Calculated properties

Ni3Au2Ga2 (R-3m, rhombohedral) was studied in r2SCAN, where its minimum optical phonon frequency ω_min at the Γ point (imaginary modes negative) equals 80.04 cm⁻¹.